Calculated properties

DFT-r2SCAN gives the (10-12) surface of MnCuGa (P63/mmc) a surface energy per unit area of 1.32 J/m^2. DFT-r2SCAN predicts that Ti4N (Pmna) has a cell volume per atom of 14.6 Å³/atom. DFT-r2SCAN gives a neutral Si vacancy in ScPt5Si (P4/mmm) (Si-rich) a formation enthalpy of 4.50 eV. r²SCAN+rVV10 gives the (011) surface of P4S5 (P21/m) a surface energy per unit area of 0.16 J/m^2. DFT-r2SCAN gives potassium tellurite (P-3, #147) a density of 3.49 g cm⁻³, a formation energy ΔEcp relative to the most competing phases of -104 meV/atom and a cohesive energy of 3.72 eV atom⁻¹. r²SCAN, against HSE06's band edges gives gallium at an interstitial site (Ga_i) in strontium orthogermanate (Pna21, #33) a donor level below the CBM of 1.36 eV, an acceptor transition level relative to the valence band maximum of 4.11 eV and a deepest defect energy level (above the VBM or below the CBM, whichever is closer) of 2.49 eV. DFT-r2SCAN gives ScIr2Ga7 (I4/mmm, #139) a density of 8.94 g cm⁻³, a formation energy ΔEcp relative to the most competing phases of 49 meV/atom, a cohesive energy of 4.32 eV atom⁻¹ and a N(EF) of 0.44 per eV per atom. DFT-PBEsol predicts that Pt2Ga3 (P-3m1, #164) has a total magnetic moment per atom of 0.00 μ_B/atom. DFT-r2SCAN gives Ba2InSbTe5 (Pnma, #62) a bulk modulus of 23 GPa. DFT-r2SCAN predicts that Gd16Bi15AlO48 (R3) has a density of 8.61 g cm⁻³, a formation energy ΔEcp relative to the most competing phases of 107 meV/atom and a cohesive energy of 5.47 eV atom⁻¹. G0W0 with spin-orbit coupling gives ZnTc2O8 (P-3m1) a calculated band gap of 5.79 eV. DFT-r2SCAN predicts that barium oxide (F-43m, #216) has a cell volume per atom of 26.0 Å³/atom.